First-principles data

the reaction cyclo[C(CCHO)CCHCHCH]* + O* → cyclo[C(CCO)CCHCHCH]* + OH* on Rh(211) / RPBE//rev-vdW-DF2 (remark: not checked against measurements) / reaction energy at infinite separation of the adsorbed species: -0.31 eV
hafnon (hafnium(IV) silicate), oxygen-site vacancy (V_O), charge -1, spin 1/2, about Cs symmetry, nucleus: Si with 4 O at 1.59 to 1.64 Å, 3.16 Å from the atom with the most spin / hybrid DFT (HSE06) (remark: this charge is never the stable one; the isotropic part lacks core polarization) / ²⁹Si A-tensor principal component of least magnitude: -23.5 MHz / ²⁹Si hyperfine parameter A2 (principal values ordered by magnitude): -24.0 MHz / ²⁹Si A-tensor eigenvalue of greatest magnitude: -29.2 MHz
diamond (100) surface, initially bare with (2×1) symmetric dimers, with 1.0 × 10¹⁴ O atoms/cm² adsorbed, reaction O(g) → O(surface), 1.01 nm² surface cell / rev-vdW-DF2//r2SCAN+rVV10 (remark: r2SCAN+rVV10 missed its lab check on metals; r2SCAN+rVV10's magnetism here may be an artefact) / mean energy change of the reaction on going from zero to this coverage: -5.28 eV
amorphous MoO3 surface bearing 4.1 OH groups per square nanometer, a model of the native oxide on Mo metal, reaction Ru(chd)(CO)3 → Ru(chd)(CO)2* + CO (Ru(chd)(CO)3 = tricarbonyl(1,3-cyclohexadiene)ruthenium), 1.46 nm² supercell, gas pressure 10 Pa / transition-state theory on r2SCAN+rVV10 (remark: this method missed its lab check on sticking probabilities; from a constrained structure, not a true saddle; one patch of a glass that a learned potential made; with estimated vibrations) / log10 of the reactive sticking coefficient at 250 °C: -6.8
a-InGaZnO4 (low density, 5.53 g/cc), 11 O atoms (those within 4 Å of the defect) at interstitial H (charge -1; as H on metal; nearest metals Ga at 1.6 Å, In at 2.5 Å, In at 2.5 Å, Zn at 2.6 Å and Ga at 2.6 Å) / DFT (r2SCAN) (remark: not checked against measurements; a learned potential made the glass; usually not the lowest form at this charge; without the cell's charged background, about 0.2 eV higher per unit of positive charge) / mean initial-state ΔEB(O 1s) relative to the same atoms with no defect: -0.27 eV
4-atom Sn cluster on clean W2N(001) in the tetragonal β-Mo2N structure type, lowest total energy among the structures sampled, no cluster-surface reaction / RPBE (remark: the same calculation in r2SCAN+rVV10 missed its lab check; the surface is metastable, as it has a lower form) / Eb = [n E_adatom/slab − E_cluster/slab − (n − 1) E_slab]/n: -0.25 eV / mean adsorption energy per atom relative to free atoms (positive = exothermic): 3.68 eV / reaction energy for dissociation into adsorbed fragments of 2 and 2 atoms: 0.82 eV
α-quartz SiO2 (P3221), C on O's site next to interstitial K, charge +1, C1 symmetry, local vibrational mode: the only one, an asymmetric Si-C-Si stretch, in a phonon gap / PBEsol at r2SCAN's lattice (remark: its lab check passed, but had no case like this) / mode frequency (harmonic): 1009 cm⁻¹
beta-trisilicon tetranitride (No. 176), vacancy–hydrogen complex (V_N–H_i), charge -3, spin 1/2, on the N site with 3 Si at a mean 1.74 Å, about Cs symmetry, nucleus: H with 1 Si at 1.57 Å, part of the defect, 1.57 Å from the atom with the most spin / DD-PBE0 on HSE06 geometries / ¹H isotropic hyperfine coupling constant: -12.1 MHz / electron–nuclear dipolar coupling A_dip of ¹H (A∥ = A_iso + 2A_dip): 3.36 MHz / net spin within the atom's Voronoi cell: 0.015 electrons
β-Ga2O3 (space group C2/m) doped with 6.3×10²⁰ cm⁻³ W substituting for 1.67% of the Ga, uncharged dopants in a regular array, each next to 6 oxygen atoms, r2SCAN lattice as before doping, mirror-only site symmetry, SOC ignored / DFT (r2SCAN) (remark: not checked against measurements; dopant states pin the Fermi level, so the carrier count is an estimate) / mean energy of the minority-spin W d level in the conduction band (above the valence band edge): 5.71 eV / bottom of the minority-spin W d level in the conduction band (above the valence band edge): 5.36 eV / top of the minority-spin W d level in the conduction band (above the valence band edge): 6.07 eV / electron filling of the minority-spin tungsten d level within the conduction band: 0.0 % / share on W of the minority-spin W d level in the conduction band: 52 %
HfOsP (P-62m), r2SCAN structure / hybrid DFT (HSE06) / vF (Fermi-surface average): 3.88 ×10⁵ m/s
MoO2Cl2 on Si(111) terminated by one Cl atom per surface Si atom, molecular adsorbate, areal density 0.87 nm⁻² / rev-vdW-DF2//r2SCAN+rVV10 (remark: not checked against measurements) / energy of adsorption, negative when adsorption is favorable: -0.27 eV
gas-phase dissociation Ru(dmbd) → Ru + dmbd, dmbd: 2,3-dimethylbutadiene / PBE0-D3(BJ)//ωB97X-D3(BJ) (remark: not checked against measurements; an atom's spin-orbit lowering may be too small) / dissociation energy at 0 K: 2.35 eV
the reaction Ru(dmpd)2(g) + 4 chd(g) → Ru(s) + 4 cyclo[CH2CH2CH2CH2CHCH](g) + 7/3 C6H6(g), chd: 1,3-cyclohexadiene, dmpd: 2,4-dimethylpentadienyl / r2SCAN+rVV10//rev-vdW-DF2 (remark: this method missed its lab check, putting depositions too far uphill) / electronic energy change of the reaction, ΔE: -4.60 eV / reaction free energy at 200 °C with each gas at 1 bar: -5.14 eV / reaction free energy at 300 °C with each gas at 1 bar: -5.27 eV / reaction free energy at 400 °C with each gas at 1 bar: -5.39 eV
dissociation of adsorbed CH3CH2CH2 into adsorbed CH3CH2CH and an adsorbed H atom on Si-terminated PtSi(011) (axes b < a < c) / harmonic transition-state theory on RPBE//rev-vdW-DF2 (remark: the barrier may be too low, as DFT didn't follow the whole path) / log₁₀ of the forward rate constant kf (s⁻¹) at 200 °C: -7.3 / log₁₀ of the forward rate constant kf (s⁻¹) at 300 °C: -3.9 / log₁₀ of the forward rate constant kf (s⁻¹) at 400 °C: -1.4 / base-10 logarithm of the per-site reverse rate constant in s⁻¹ at 300 °C and unit coverages: 4.1
a-Al2O3 (7.2 OH/nm²), surface O atom (bonded to 3 Al; accepting an H bond from O; 2.9 Å below the adsorbate-free surface's top heavy atom) beside reacted MeSO3H (split into CH3O3S (on Al) and H (on O)), coverage 0.90 × 10¹⁴ cm⁻² / r2SCAN on r2SCAN+rVV10 geometries (remark: one small patch, and a learned potential made the glass; the surface is metastable, as it has a lower form; other products may be lower) / Bader charge on O in the ground state: -1.63 e / O Bader charge (core-hole state, incl. hole charge): -0.94 e
clean Co(0001), ordered monolayer of the thiol C4H10S (R-SH → RS* + ½ H2, R = butyl), 3.81 molecules/nm², 1 per cell / optB88-vdW on rev-vdW-DF2 geometries (remark: this kind of calculation missed its lab check; such changes were mostly too negative; noisy by about 0.05 eV) / change in work function after coating (Δφ): -1.84 eV
bare W(110), reaction MoCl5 → MoCl4* + Cl* at a full inhibitor layer of trichloro(propyl)silane (bound by Si(nPr)Cl3 → SiC3H7* + 3 Cl*; 1.3 per nm²), less one molecule per cell,, 1.48 nm² cell / r2SCAN+rVV10 (remark: not checked against measurements; the inhibitors move aside, over an unknown barrier) / transition-state level, with the zero of energy at the separated reactants: -6.92 eV / inhibitor-induced shift in transition-state energy (inhibited minus uninhibited surface, each at its best site): -0.16 eV
the gas-phase dissociative electron attachment e⁻ + In(NHMe) → In⁻ + NHMe / PBE0-D3(BJ)//ωB97X-D3(BJ) (remark: not checked against measurements; an atom's spin-orbit lowering may be too small) / thermodynamic threshold (T = 0 K): 2.21 eV
OH-terminated a-HfO2 (6.7 OH/nm² before exposure) after taking up 3.3 HCl/nm², removal of one surface atom as H2O(g), 1.20 nm² surface cell / r2SCAN+rVV10 (remark: not checked against measurements; a rebuilt layer, which a real surface needn't reach; an upper bound; one patch of a glass that a learned potential made) / energy cost of removal at the easiest site found, with any ligands abstracted from the surface: 1.04 eV
carborundum (No. 216), P_C at the (111) extrinsic stacking fault, charge state +1 / PBEsol on r2SCAN geometries (remark: not checked against measurements) / dopant segregation energy at the site closest to the fault plane, taken from the side of the polar fault with the lower dopant energy, negative values meaning segregation is favored: 0.080 eV / minimum segregation energy over sites near the planar fault, for the side of the polar fault on which the defect has the lower energy, negative if bound to the fault: 0.034 eV
polar orthorhombic (Pca21) HfO2 with Ca on 3.12% of the cation sites and compensating vacancies on 1.56% of the O sites, clamped to the polar phase's (111) plane at -1% biaxial strain, in its own lowest orientation, one quasi-random Hf31CaO63 cell / r2SCAN+rVV10 / V per cation: 32.91 Å3 / half the trace of the in-plane stress tensor (tensile positive): -3.9 GPa
V_O near the a-HfO2/1L-WS2 interface, 1.1 Å into the amorphous HfO2 from interface 1, total charge +2, reaction: H in the O vacancy + H on a nearby anion → the vacancy + H2 / HSE06+D3(BJ) (remark: one path at one site in one model; may include a change elsewhere in the stack; the reactants have a lower arrangement; not checked against measurements) / ΔE‡ (forward): 1.18 eV / reaction energy: -0.06 eV
formation of SiH2F(GeH3) and GeH4 from HF and SiH2(GeH3)2 in aqueous solution, pure water as a continuum only, non-dissociated solutes at 1 mol/L / ωB97M-V/SMD//B3LYP-D4 (remark: checked against only a few measurements; the continuum hydrates HF too weakly) / ΔG of reaction (25 °C): -91.7 kJ mol⁻¹ / change in electronic energy on reaction: -83.6 kJ mol⁻¹
the reaction SiCl3CH3* → CH3* + SiCl3* on Si-terminated TiSi(210) (axes b < c < a) / r2SCAN+rVV10//rev-vdW-DF2 (remark: the same calculation in rev-vdW-DF2 missed its lab check; a lower path, on which other bonds change too, may exist) / activation barrier relative to the adsorbed reactant: 2.21 eV / transition-state energy referenced to the vapor-phase reactant: 1.57 eV
oxygen interstitial defect in a-In-Ga-O, In/Ga = 1/1, EF at the CBM, referenced to ½O2 / DD-PBE0 (remark: a learned potential made the glass; not checked against measurements, and a related check on crystals missed) / site-to-site standard deviation of the formation energy in charge state 0: 0.16 eV / site-to-site standard deviation of the formation energy in charge state -2: 0.33 eV
Zr9Pt11 (I4/m), r2SCAN structure / HSE06 + Boltzmann transport with a constant mean free path (remark: not checked against measurements) / Δρ⊥/ρ0 (orbital, averaged over three axes, Bλ = 100 T·nm): 4.4 % / Δρ⊥/ρ0 (orbital, averaged over three axes, Bλ = 1000 T·nm): 110 % / orbital LMR at B × MFP = 100 T nm (mean of three axes): 2.0 % / orbital LMR at B × MFP = 1000 T nm (mean of three axes): 28 %
amorphous In-Ga-Zn oxide (In:Ga:Zn = 10:1:1), In atom (bonded to 7 O; to 6 O without the defect; 3.57 Å from the defect) at interstitial H (charge -1; as a hydroxyl; nearest metals Ga at 2.4 Å, In at 2.8 Å, In at 3.0 Å, In at 3.1 Å and In at 3.1 Å) / LAK on r2SCAN geometries (remark: such values missed their lab check, which had only other elements; a learned potential made the glass; metals trap two of the electrons, and in HSE06 such forms are almost never as stable as charge +1; includes a lasting rearrangement of the glass; the sign means little, as η is near 1) / ¹¹⁵In NQCC (C_Q): 151 MHz
α-PbO2-structured TiO2 with 2 Ti replaced by Al and 2 O replaced by F in a cell of 8 formula units, relaxed to zero stress, lowest-energy configuration sampled / DFT-LDA (remark: the same calculation in r2SCAN+rVV10 missed its lab check; these methods wrongly put other TiO2 phases below rutile; the α-PbO2-type cell's phonons weren't tested) / ΔE vs. rutile: 4.2 meV per formula unit
a-Ta2O5 (4.7 OH/nm²), (cyclopentadienyl)tris(dimethylamido)hafnium adsorbed, 1.27 nm² supercell / rev-vdW-DF2//r2SCAN+rVV10 (remark: not checked against measurements; one patch of a glass that a learned potential made; the slab has a lower form) / adsorption energy of the intact molecule, negative when bound: -1.69 eV
thiospinel copper cobalt sulfide, r²SCAN geometry / PBEsol + Boltzmann transport with a constant mean free path (remark: not checked against measurements) / Δρ⊥/ρ0 (orbital, averaged over three axes, Bλ = 100 T·nm): 1.2 % / Δρ⊥/ρ0 (orbital, averaged over three axes, Bλ = 1000 T·nm): 36 % / orbital LMR at B × MFP = 100 T nm (mean of three axes): 0.54 % / orbital LMR at B × MFP = 1000 T nm (mean of three axes): 10 %
hexagonal gallium mononitride, copper on the gallium site (Cu_Ga), -1 charge state, S = 1/2, symmetry close to Cs / hybrid DFT (HSE06) / total spin population on the Cu atoms: 0.73 electrons / total spin population on the Ga atoms: 0.01 electrons / total spin population on the N atoms: 0.26 electrons
I + W system (two neutral atoms in free space), lowest state found, referenced to the free atoms / scalar-relativistic r2SCAN (remark: not checked against measurements) / V(r = 0.4 Å): 8448.0 eV / V(r = 0.45 Å): 5843.2 eV / V(r = 0.5 Å): 4177.7 eV / V(r = 0.6 Å): 2293.9 eV / V(r = 0.7 Å): 1315.6 eV / V(r = 0.8 Å): 780.2 eV